Simulation summary

ordered Sc0.8Al0.2N (I4/m) was studied in MACE-MPA-0 (machine-learned potential), where its compression modulus equals 214 GPa.
Within rVV10, C10H8Cl2F2N2Pt (P-1) (under an applied pressure of 0.5 GPa) (remark: doubtful) is found to have a directionally averaged hole effective mass (harmonic mean) of 8.427 m_e.
C7H8O2Te (P-1) (under an applied pressure of 2 GPa) was studied in r2SCAN+D3(BJ), where its unit cell dimension a equals 7.459 Å, its cell parameter along the b axis equals 7.751 Å, its c lattice constant equals 7.733 Å, its ρ equals 2.474 g cm⁻³, its mean NN distance equals 1.200 Å and its shortest center-to-vertex distance in the O coordination polyhedron equals 1.238 Å.
Within r2SCAN meta-GGA, MnFe3Ge4 (manganese iron germanide) (R3) (remark: doubtful: it includes the strain energy of another functional's geometry) is found to have a formation energy of 0.08 eV/atom.
Al3InP2Sb2 (Cmm2) was studied in GGA-PBEsol, where its frequency of the lowest Γ-point optical mode (negative values denote imaginary frequencies) equals 58.54 cm-1.
Within DFT-LDA, Ca2MgS7Si2 (P-421m) (remark: doubtful: it includes the strain energy of another functional's geometry) is found to have a formation energy of -1.38 eV/atom.
C4N5S3 (P-1) ((100)-plane biaxial strain: +2%) was studied in DFT-LDA, where its density of states N(E) averaged over approximately E_F ± 0.4 eV equals 0.180 states/eV per atom.
Within PET-OMat-S (machine-learned potential), ordered In0.75Ga0.25Sb (I212121) is found to have a polycrystalline longitudinal sound velocity of 3.449 km s⁻¹, a transverse sound velocity v_t of the polycrystalline aggregate of 1.895 km s⁻¹ and an elastic-constant Debye temperature T_D of 192.7 K.
Within PBEsol+DMFT, RhCo2Ni intermetallic (Pmm2) ((001)-plane biaxial strain: -0.75%) is found to have a max. long-lived d moment (PM state) of 0.875 Bohr magnetons, a maximum equal-time d-shell moment of 1.660 Bohr magnetons and a quasiparticle mass enhancement of 2.139.
Within rVV10, AuBr5C3ClN (P21/m) is found to have a formation energy of 0.02 eV/atom.
Mg2LaNi9 intermetallic (R-3m) was studied in LAK, where its calculated bandgap equals 0.00 eV.
Within HSE06 hybrid DFT, Ti2Nb2CrN5 (titanium niobium chromium nitride) (R-3m) (R-3m ordered phase, 43% dissimilar pairs) is found to have a calculated bandgap of 0.00 eV.
CaTiCl5 (calcium titanium chloride) (C2/c) was studied in HISS, where its mean atomic volume equals 27.0 Å3/atom.
O8Rb2Se2Sn (R-3m) was studied in GW (G0W0@HSE06), where its calculated bandgap equals 5.83 eV.
indium niobate (InNbO4) (P2/c) ((001)-plane biaxial strain: -1%) was studied in AM05 (remark: doubtful), where its directionally averaged hole effective mass (harmonic mean) equals 1.964 m_e.
Re3S4Te4V (R3m) was studied in GGA-PBEsol, where its formation energy equals -0.52 eV/atom.
Within r2SCAN meta-GGA, ScCa2TaO6 (Fm-3m) is found to have a calculated lowest direct band-gap energy E_dir of 3.711 eV.
Within r2SCAN meta-GGA, YNi2Zn intermetallic (Pmma) (+1.2% shear deformation between [100] and [001]) is found to have a mean NN distance of 2.508 Å, a shortest center-to-vertex distance in the Ni coordination polyhedron of 2.436 Å and a largest Ni–ligand distance in the first coordination shell of 2.909 Å.
Within GFN1-xTB (tight binding), AsB4P3 (I-42m) (under uniaxial strain of -1% in the [001] direction) is found to have a mean atomic volume of 12.2 Å3/atom.
Within GGA-PBEsol, Hg3MgSTe3 (R3m) (remark: without LO-TO splitting) is found to have an ω_max(Γ) of 264 cm-1.
Within DFT-LDA, InNiSb (indium nickel antimonide) (F-43m) is found to have a stiffness matrix element C44 of 34.30 GPa, a Poisson's ratio (Voigt–Reuss–Hill average) of 0.333, a polycrystalline longitudinal sound velocity of 4.343 km s⁻¹, a transverse sound velocity v_t of the polycrystalline aggregate of 2.175 km s⁻¹ and an elastic-constant Debye temperature T_D of 270.1 K.
Within DD-r2SCANH, CdMgSSe (R3m) (under uniaxial strain of -0.75% in the [0001] direction) is found to have a calculated lowest direct band-gap energy E_dir of 2.911 eV.
Within HSE06 hybrid DFT, La2ScTe (lanthanum scandium telluride) (Cmme) is found to have a density of states N(E) averaged over approximately E_F ± 0.4 eV of 0.885 states/eV per atom.
Within r2SCAN meta-GGA, PSb3Ti (Pm) is found to have a shortest center-to-vertex distance in the P coordination polyhedron of 2.434 Å and a largest P–ligand distance in the first coordination shell of 2.823 Å.
Zr2Ti2BiSb (zirconium titanium bismuth antimonide) (I4mm) was studied in r2SCAN meta-GGA, where its compression modulus equals 116 GPa.
Within SCAN, WMn2Ge (P4/mmm) is found to have a reflectance (589 nm) of 61.35 %, a refractive index n (λ = 589 nm) of 5.124, a k (589 nm) of 3.940, a refractive index n (λ = 193 nm) of 1.718 and a k (193 nm) of 3.244.
Within PET-MAD-S 1.6 (machine-learned potential), Pd6AuAg (P4/mmm) is found to have a mean atomic volume of 15.6 Å3/atom.
CrAg3Te4 (chromium silver telluride) (Imm2) was studied in r2SCAN meta-GGA, where its net spin moment equals 0.27 μB/atom.
blue gold (AuIn2) (+5.4% shear deformation between [001] and [110]) was studied in r2SCAN+SOC (remark: doubtful: the k-mesh, or the interpolation on it, may be too coarse), where its density of states N(E) averaged over approximately E_F ± 0.2 eV equals 0.330 states/eV per atom and its average band velocity magnitude at E_F equals 11.17 10⁵ m/s.
ordered Ge0.5Si0.5C (R3m) was studied in rev-vdW-DF2, where its mean atomic volume equals 12.1 Å3/atom.
Within HSE06+D3(BJ), TiSb4 (titanium antimonide) (Ibam) is found to have a mean atomic volume of 22.8 Å3/atom.
In5P3Sb2 (Imm2) (+1.5% biaxial strain in the (001) plane) was studied in GGA-PBEsol, where its mean atomic volume equals 29.1 Å3/atom.